Within ωB97M-V/SMD//B3LYP-D4, the second transition state in the aqueous cleavage of the In-N bond of In(OH)2(H2O)-NHIn(OH)2(H2O) (a cluster model of InN) by H3PO4 (3 further explicit waters, etchant at 1 mol/L, a path on which the metal first binds the new group; at this point: In-N breaks and H transfer) is found to have a In-N Wiberg bond order (bond to the leaving group) of 0.13, an intrinsic atomic orbital charge on the central In of 1.57 e and an intrinsic atomic orbital charge on the leaving N of -1.01 e.
Within r2SCAN, a Ge dangling bond back-bonded to three Si atoms near the SiO2/relaxed Si0.75Ge0.25(001) interface (0.5 Å into the Si0.75Ge0.25 from interface 2, total charge 0, reaction: Ge-H → bare Ge + H in a nearby bond) (remark: one path at one site in one model; the products have a lower arrangement; the same calculation in HSE06 missed its lab check) is found to have a reaction energy (final less initial state) of 1.95 eV.
The (833) surface of W (Im-3m) (unreconstructed, vicinal to (211)) was studied in LDA on rescaled PBEsol geometries (remark: not checked against measurements), where its surface energy equals 4.07 J/m². Experiment gives W (Im-3m) a mean surface energy of 2.8 J/m² (solid-vapor surface).
Within G0W0@ωB97X-D3(BJ)//ωB97X-D3(BJ), gaseous Mg(EtCp)F (name: (ethylcyclopentadienyl)fluoromagnesium) (remark: not checked against measurements) is found to have a binding energy of occupied level 2 (counted from the highest, with levels of like energy grouped) of 9.1 eV, a binding energy of occupied level 3 (counted from the highest, with levels of like energy grouped) of 12.6 eV, a binding energy of occupied level 4 (counted from the highest, with levels of like energy grouped) of 12.8 eV, a binding energy of occupied level 5 (counted from the highest, with levels of like energy grouped) of 13.3 eV, a binding energy of occupied level 6 (counted from the highest, with levels of like energy grouped) of 13.4 eV and a binding energy of occupied level 7 (counted from the highest, with levels of like energy grouped) of 13.8 eV.
An In atom (bonded to 6 O at 2.08 to 2.28 Å) in amorphous 3:2:1 indium-gallium-zinc oxide (melt-quench model no. 8, without defects) was studied in LAK on r2SCAN geometries (remark: such values missed their lab check, which had only other elements; a learned potential made the glass), where its quadrupole coupling C_Q of ¹¹⁵In equals 198 MHz.
Within r2SCAN-D4/SMD//B3LYP-D4, the wet-etch step in which HCl in water breaks the Ga-N bond of the GaN cluster model GaF2(H2O)-NHGa(OH)2(H2O) (microsolvated by 3 additional H2O, c(preassociated etchant) = 1 mol/L, entering ligand first adds to the metal center) (remark: this method missed its lab check; includes the metal's uptake of water; the metal may hold too few waters; forms with a further bridge, which can be much lower, were left out) is found to have a Gibbs energy of the reactant complex relative to the separated reactants (25 °C) of -44.2 kJ/mol, a Gibbs energy of the first transition state relative to the separated reactants (Ga-Cl forms, 25 °C) of -18.6 kJ/mol, a Gibbs energy of the intermediate relative to the separated reactants (with the bond whole and a new group other than water on the metal, 25 °C) of -46.5 kJ/mol, a Gibbs energy of the second transition state relative to the separated reactants (Ga-N breaks and H transfer, 25 °C) of 11.3 kJ/mol and a Gibbs energy of the product complex relative to the separated reactants (25 °C) of -65.6 kJ/mol.
Ir on Zr's site in monoclinic ZrO2 (P21/c) (charge +2, spin 3/2, about C1 symmetry, nucleus: Zr with 7 O at 2.04 to 2.25 Å, 3.23 Å from the atom with the most spin) was studied in r2SCAN on HSE06 geometries (remark: hardly checked against measurements for such a metal; the isotropic part is numerically unsure by about 3 MHz; the isotropic part lacks core polarization; in a test radical the isotropic part was over 25% off the all-electron value), where its isotropic ⁹¹Zr hyperfine coupling a equals -5.44 MHz.
Within LAK on r2SCAN+rVV10 geometries, γ-InSe (R3m) with 3.12 at.% of the In sublattice occupied by Ge (5.3×10^20 cm^-3) (bulk layered crystal, periodic neutral dopants, site beside 3 Se and 1 In (upper half of its layer, along z), undoped r2SCAN+rVV10 lattice, site symmetry 3m, no SOC) (remark: not checked against measurements; another form is close in energy, and other methods may prefer it; the conduction band edge is ill-defined) is found to have a shift on doping of the lowest level into which the conduction band edge splits (majority spin) of -0.442 eV, a spectral weight of the lowest level into which the conduction band edge splits (majority spin) of 47 %, a shift on doping of the second-lowest level into which the conduction band edge splits (majority spin) of 0.249 eV and a spectral weight of the second-lowest level into which the conduction band edge splits (majority spin) of 50 %.
An O atom (bonded to 2 In and 2 Zn; 2.91 Å from the defect) at interstitial H (charge -1; as H on metal; nearest metals In at 1.8 Å, Zn at 2.7 Å, In at 2.8 Å, Zn at 2.9 Å and Zn at 2.9 Å) in amorphous ternary oxide containing indium and zinc in a mole ratio of 1 to 5 was studied in r2SCAN (remark: not checked against measurements; a learned potential made the glass; usually not the lowest form at this charge; includes a lasting rearrangement of the glass; without the cell's charged background, about 0.2 eV higher per unit of positive charge; with the core hole its sign may differ), where its initial-state O 1s binding-energy shift (relative to its element's mean in the defect-free film) equals 0.11 eV and its initial-state O 1s binding-energy shift (relative to the same atom without the defect) equals -0.07 eV.
Within r2SCAN, a Sr–F defect pair (Sr_Hf–F_i) in monoclinic hafnia (P21/c, #14) (lowest-energy configuration for each charge state) (remark: not checked against measurements) is found to have a lowest principal value of the elastic dipole (positive if it expands the crystal) (charge -3, Fermi level at the valence band top) of 18.9 eV, a middle principal value of the elastic dipole (positive if it expands the crystal) (charge -3, Fermi level at the valence band top) of 21.6 eV and a highest principal value of the elastic dipole (positive if it expands the crystal) (charge -3, Fermi level at the valence band top) of 31.3 eV.
A Ge–H defect pair (Ge_C–H_i) in cubic diamond (carbon) (charge +1, C1 symmetry, local vibrational mode: the highest of 2, an asymmetric C-H-C stretch) was studied in PBEsol at r2SCAN's lattice (remark: rough, as the stretch pulls hard on its neighbours), where its harmonic wavenumber (96-site cell, one k-point) equals 2837 cm-1.
the first transition state in the aqueous cleavage of the Si-O bond of Si(CH2CH2CF3)(OH)2-OSiH3 (a cluster model of a low-k film or a silane's monolayer) by acid hydrolysis with H3O⁺ (3 further explicit waters, etchant at 1 mol/L, associative path; at this point: Si-O forms and 2 H transfers) was studied in B3LYP-D4/C-PCM, where its Si-O distance (bond to the leaving group) equals 1.823 Å, its magnitude of the imaginary frequency equals 121 cm-1, its Si-O distance (forming bond) equals 2.015 Å and its angle between the forming bond and the bond to the leaving group equals 176 degrees.
Within HSE06 ΔSCF on r2SCAN geometries, an O–H defect pair (O_As–H_i) in aluminum arsenide (charge +2, atom: As with 4 Al at 2.40 to 2.53 Å, 2.9 Å from the defect) (remark: such values missed their lab check; one k-point can split like atoms by about 0.3 eV) is found to have a core-level As 3d binding-energy shift (relative to the perfect crystal) of 0.86 eV.
Within PBEsol ΔSCF on r2SCAN+rVV10 geometries, a Ga atom (in C2H6Ga; bonded to 2 C, and to O of the surface) of reacted GaMe3 (split into C2H6Ga (on O) and C2H6 (with CH3 from the slab, with no bond to the surface)) on α-cristobalite SiO2(101) surface with 4.9 OCH3 groups per nm² (adsorbate coverage of 0.61 per nm²) (remark: not checked against measurements; other products may be lower) is found to have a core-level Ga 2p3/2 binding-energy shift (relative to Ga bonded to 3 C in gaseous GaMe3) of -1.30 eV.
a lone H ad-atom directly on RuAl(110), with no layer in between was studied in transition-state theory on rev-vdW-DF2 (remark: the same calculation in r2SCAN+rVV10 missed its lab check on barriers), where its rate per path of hopping in the second easiest direction (25 °C) equals 110 s⁻¹, its rate per path of hopping in the second easiest direction (100 °C) equals 18000 s⁻¹, its rate per path of hopping in the second easiest direction (250 °C) equals 6.5e+06 s⁻¹ and its rate per path of hopping in the second easiest direction (400 °C) equals 1.7e+08 s⁻¹.
Within LC-ωPBE-D3(BJ)/SMD//B3LYP-D4, the aqueous cleavage of the Si-Ge bond of Si(GeH3)2(OH)-GeH3 (a cluster model of SiGe) by OH⁻ with N(CH3)4⁺ (3 further explicit waters, etchant at 1 mol/L, its parts already together, associative path) (remark: this method missed its lab check; ωB97M-V's barriers for Ge and SiGe are far above those from measured etch rates) is found to have a Gibbs energy barrier at 25 °C (largest rise from the reactants or any minimum reached first) of 60.9 kJ/mol and a log10 of the Eyring rate per bond in s⁻¹ (25 °C, 1 mol/L of preassociated etchant) of 2.1.